Computed values

Formula; Space group; Method; Result
Rb2InSb2; C2/m, monoclinic; r2SCAN+rVV10; "Im ε_inter at ħω = 0.5 eV 3.0; Im ε_inter at ħω = 0.75 eV 3.3; Im ε_inter at ħω = 1 eV 3.3; Im ε_inter at ħω = 1.25 eV 3.6; Im ε_inter at ħω = 1.5 eV 4.9; Im ε_inter at ħω = 2 eV 8.3"
Zr2NiRh; P21/m, monoclinic; r²SCAN; "Im ε_inter at ħω = 0.5 eV 57; Im ε_inter at ħω = 0.75 eV 43; Im ε_inter at ħω = 1 eV 36; Im ε_inter at ħω = 1.25 eV 30; Im ε_inter at ħω = 1.5 eV 29; Im ε_inter at ħω = 2 eV 23"
La2MnCuN; P4/mmm; r²SCAN; "Im ε_inter at ħω = 3 eV 7.7; Im ε_inter at ħω = 5 eV 7.5"
AgAu7Ga2Sn2; I4/mmm; r²SCAN; "Im ε_inter at ħω = 0.5 eV 115; Im ε_inter at ħω = 0.75 eV 71; Im ε_inter at ħω = 1 eV 66; Im ε_inter at ħω = 1.25 eV 45; Im ε_inter at ħω = 1.5 eV 30; Im ε_inter at ħω = 2 eV 16"
Y2Zn3Al; Imm2; r²SCAN; "Im ε_inter at ħω = 0.5 eV 82; Im ε_inter at ħω = 0.75 eV 37; Im ε_inter at ħω = 1 eV 27; Im ε_inter at ħω = 1.25 eV 17; Im ε_inter at ħω = 1.5 eV 12; Im ε_inter at ħω = 2 eV 7.3"
CaMg3Al8; P3m1, trigonal; r²SCAN; "Im ε_inter at ħω = 3 eV 11; Im ε_inter at ħω = 5 eV 2.5"
CaPt3B; P-6m2, hexagonal; r²SCAN; "Im ε_inter at ħω = 0.5 eV 18; Im ε_inter at ħω = 0.75 eV 15; Im ε_inter at ħω = 1 eV 61; Im ε_inter at ħω = 1.25 eV 38; Im ε_inter at ħω = 1.5 eV 32; Im ε_inter at ħω = 2 eV 30"
LiAg5Cl8; I-4, tetragonal; r²SCAN; "Im ε_inter at ħω = 0.5 eV 7.9; Im ε_inter at ħω = 0.75 eV 5.5; Im ε_inter at ħω = 1 eV 4.2; Im ε_inter at ħω = 1.25 eV 2.4; Im ε_inter at ħω = 1.5 eV 1.6; Im ε_inter at ħω = 2 eV 1.0"
Ca3Cu4Si2; C2/m, monoclinic; r²SCAN; "Im ε_inter at ħω = 0.5 eV 56; Im ε_inter at ħω = 0.75 eV 40; Im ε_inter at ħω = 1 eV 31; Im ε_inter at ħω = 1.25 eV 21; Im ε_inter at ħω = 1.5 eV 17; Im ε_inter at ħω = 2 eV 18"
BaCuP; P-6m2; r²SCAN; "Im ε_inter at ħω = 3 eV 7.9; Im ε_inter at ħω = 5 eV 6.5"
TaNb12Sn3; Pmmm, orthorhombic; r²SCAN; "Im ε_inter at ħω = 3 eV 19; Im ε_inter at ħω = 5 eV 11"
La4CoIn; C2/m, monoclinic; r²SCAN; "Im ε_inter at ħω = 0.5 eV 84; Im ε_inter at ħω = 0.75 eV 52; Im ε_inter at ħω = 1 eV 41; Im ε_inter at ħω = 1.25 eV 35; Im ε_inter at ħω = 1.5 eV 28; Im ε_inter at ħω = 2 eV 23"
Y4SiSe2S; P2/m, monoclinic; r²SCAN; "Im ε_inter at ħω = 3 eV 6.1; Im ε_inter at ħω = 5 eV 6.1"
PuRu2; Fd-3m, cubic; r²SCAN; "Im ε_inter at ħω = 3 eV 20; Im ε_inter at ħω = 5 eV 9.9"
RbMo3Te3; P63/m; r2SCAN+rVV10; "Im ε_inter at ħω = 3 eV 13; Im ε_inter at ħω = 5 eV 10"
Rh8Zn; I4/mmm; r²SCAN; "Im ε_inter at ħω = 0.5 eV 249; Im ε_inter at ħω = 0.75 eV 119; Im ε_inter at ħω = 1 eV 85; Im ε_inter at ħω = 1.25 eV 64; Im ε_inter at ħω = 1.5 eV 47; Im ε_inter at ħω = 2 eV 29"
CuMgZn2S4; I-42m, tetragonal; r²SCAN; "Im ε_inter at ħω = 3 eV 0.74; Im ε_inter at ħω = 5 eV 3.1"
LaSnSb; Cmcm, orthorhombic; r2SCAN+rVV10; "Im ε_inter at ħω = 0.5 eV 74; Im ε_inter at ħω = 0.75 eV 54; Im ε_inter at ħω = 1 eV 44; Im ε_inter at ħω = 1.25 eV 33; Im ε_inter at ħω = 1.5 eV 25; Im ε_inter at ħω = 2 eV 20"
Sr2MgIn7; P-4m2, tetragonal; r²SCAN; "Im ε_inter at ħω = 0.5 eV 28; Im ε_inter at ħω = 0.75 eV 20; Im ε_inter at ħω = 1 eV 21; Im ε_inter at ħω = 1.25 eV 26; Im ε_inter at ħω = 1.5 eV 30; Im ε_inter at ħω = 2 eV 28"
Ta3Nb8; C2/m, monoclinic; r²SCAN; "Im ε_inter at ħω = 3 eV 19; Im ε_inter at ħω = 5 eV 25"
Ag4OF2; I4/mmm, tetragonal; r²SCAN; "Im ε_inter at ħω = 3 eV 3.6; Im ε_inter at ħω = 5 eV 3.9"
Ni4Rh4Zn; I4/mmm; r²SCAN; "Im ε_inter at ħω = 3 eV 15; Im ε_inter at ħω = 5 eV 5.9"
Ti3RhIr2; P4/mmm, tetragonal; r²SCAN; "Im ε_inter at ħω = 3 eV 24; Im ε_inter at ħω = 5 eV 13"
Ca2Ge2Si; C2/m, monoclinic; r²SCAN; "Im ε_inter at ħω = 3 eV 16; Im ε_inter at ħω = 5 eV 7.5"